Simulation summary

Task: estimate the DFT (r2SCAN) result for Ni on C's site in 4H-SiC in P63mc (on the 2a site with 4 Si neighbours at a mean 1.89 Å).
Answer: nearest-neighbour Ni–Si distance, charge state +2 2.11 Å and magnitude of the Ni displacement from its lattice site for defect charge +2 1.31 Å

Q: What does scalar-relativistic ωB97M-V give for an isolated pair of neutral Ca and Mn atoms (lowest electronic state found, relative to the separate atoms) (remark: not checked against measurements)?
A: The pair interaction energy at an interatomic distance of 1.8 Å is 3.628 eV, the pair interaction energy at an interatomic distance of 2 Å is 2.691 eV, the pair interaction energy at an interatomic distance of 2.2 Å is 2.099 eV, the pair interaction energy at an interatomic distance of 2.4 Å is 1.455 eV, the pair interaction energy at an interatomic distance of 2.6 Å is 1.117 eV and the pair interaction energy at an interatomic distance of 2.8 Å is 0.707 eV.

Q: What does transition-state theory on PBE0-D3(BJ) on r2SCAN+rVV10 geometries give for one triplet O2 molecule in HfSiO4 with an amorphous structure (remark: not checked against measurements; a learned potential made the glass; the search can miss sites where the gas takes an electron or reacts; uncertain by an order of magnitude or more; a real film may be far more permeable; in some cells the energy may include a settling of the glass)?
A: The base-10 logarithm of the dilute-gas permeability P in mol/(m s Pa) at 25 °C, median across 5 cells is -41.6, the base-10 logarithm of the dilute-gas permeability P in mol/(m s Pa) at 200 °C, median across 5 cells is -31.9, the base-10 logarithm of the dilute-gas permeability P in mol/(m s Pa) at 400 °C, median across 5 cells is -27.0 and the base-10 logarithm of the dilute-gas permeability P in mol/(m s Pa) at 900 °C, median across 5 cells is -21.9.

Q: What does ωB97M-V//ωB97X-D3(BJ) give for the gas-phase dissociation MnBr2⁻ → MnBr + Br⁻ (remark: not checked against measurements)?
A: The fragmentation energy at 0 K is 2.41 eV.

Task: estimate the ωB97M-V//ωB97X-D3(BJ) result for the gas-phase dissociative ionization e⁻ + Mg(NEt2)(OH) → Mg(NEt2) + OH⁺ + 2 e⁻ (remark: not checked against measurements).
Answer: thermochemical threshold E_th(0 K) 17.77 eV

Q: What does HSE06 (relaxed in HSE06) give for N_O in amorphous In-Ga-Zn-O (In:Ga:Zn = 1:4:1) (at an O site originally bonded to Ga at 1.85 Å, Ga at 1.91 Å, Ga at 2.01 Å) (remark: a learned potential made the glass; not checked against measurements, and a related check on crystals missed; one site in one model)?
A: The (+/0) thermodynamic transition level below the conduction band edge is 0.38 eV, the (0/−) thermodynamic transition level below the conduction band edge is 0.95 eV, the (+/−) thermodynamic transition level above the valence band edge is 2.13 eV, the (+/0) thermodynamic transition level above the valence band edge is 2.42 eV and the (0/−) thermodynamic transition level above the valence band edge is 1.85 eV.

Task: estimate the DFT (r2SCAN) result for a substitutional B impurity at the O site (BO) in α-quartz silica in P3_221 (remark: this charge state isn't settled).
Answer: net atomic charge of B from Bader analysis, defect charge state +3 2.43 e, net atomic charge of B from Bader analysis, defect charge state +1 -0.14 e, net atomic charge of B from Bader analysis, defect charge state 0 -1.30 e, net atomic charge of B from Bader analysis, defect charge state -1 -1.85 e and net atomic charge of B from Bader analysis, defect charge state -2 -2.45 e

Q: What does PBE0-D3(BJ)//ωB97X-D3(BJ) give for gaseous MoOCl(NH2)⁻ (doublet, anion of: amidochlorooxomolybdenum)?
A: The ΔE_elec (quartet − doublet) is 0.13 eV.

Q: What does ωB97X-D3(BJ) give for gaseous TiCpH3 (name: (cyclopentadienyl)trihydridotitanium)?
A: The maximum H-Ti-H angle is 111 deg.

Q: What does r2SCAN+rVV10//rev-vdW-DF2 give for the elementary step SiH3CH3* + * → CH3* + SiH3* on Si-terminated Mo3Si(110) (remark: not checked against measurements)?
A: The energy change of the surface reaction, each species adsorbed on its own is 0.16 eV.

Q: What does DFT-PBEsol give for wurtzite-structure AlN containing 12.5 at.% beryllium and 12.5 at.% silicon relative to total cations (stress-free, one quasi-random Al36Be6Si6N48 cell, uniform polarization reversal through the layered hexagonal structure) (remark: not checked against measurements)?
A: The polarization switching barrier is 232.9 meV per formula unit, the E_reversed − E_initial (dopants fixed in place) is 0.5 meV per formula unit and the half the switched polarization along c is 139.0 μC/cm².

Task: estimate the r2SCAN+rVV10 result for the reaction [C5H4N]* + HfCp2Me2 → Me* + [C5H4N]Hf(C5H5)2Me* (HfCp2Me2 = bis(cyclopentadienyl)dimethylhafnium) at a full inhibitor layer of pyridine (bound by pyridine → C5H4N* + ½ H2; 4.7 per nm²) on bare W(110) (1.48 nm² cell) (remark: not checked against measurements).
Answer: ΔE_r for forming the adsorbed products from the non-interacting reactants 1.39 eV

Task: estimate the hybrid DFT (HSE06) result for polar orthorhombic (Pca21) ZrO2 with Y on 3.12% of the cation sites and Ta on 3.12% of the cation sites (stress-free, one quasi-random Zr30YTaO64 cell) (remark: not checked against measurements).
Answer: arithmetic mean of the Voigt and Reuss bulk moduli 204 GPa and G_H 107 GPa

Task: estimate the hybrid DFT (HSE06) result for tetragonal ZrO2 (P42/nmc) whose cation sites are 3.12% Ga and 3.12% Sc and whose O sites are 1.56% vacant for charge compensation (stress-free, one quasi-random Zr30GaScO63 cell) (remark: not checked against measurements).
Answer: shortest lattice parameter of the pseudocubic cell 5.070 Å, intermediate edge length of the pseudocubic cell 5.070 Å and largest pseudocubic lattice parameter 5.178 Å

Q: What does DFT (r2SCAN) give for an In atom (neighbours O at 2.07, 2.08, 2.09, 2.16 and 2.57 Å; nearest metal Zn at 3.03 Å; 3.21 Å from the defect) at interstitial H (charge +1; as a hydroxyl; nearest metals Ga at 2.3 Å, Ga at 2.5 Å, In at 3.2 Å, Ga at 3.4 Å and In at 3.5 Å) in amorphous InGaZnO4 quenched at 270 K/ps (remark: such values missed their lab check, which had only other elements; a learned potential made the glass; includes a lasting rearrangement of the glass)?
A: The QCC C_Q for In-115 is 318 MHz and the EFG tensor asymmetry is 0.61.

Task: estimate the HSE06+rVV10 on r2SCAN+rVV10 geometries result for single Mo adatom on a free-standing pristine 1T-HfSe2 monolayer (where it lands, in a periodic sheet of 48 atoms).
Answer: energy of the highest occupied state referenced to the atom-side vacuum level -5.78 eV and lowest unoccupied molecular orbital (LUMO) energy with respect to the vacuum on the atom's side of the sheet -4.40 eV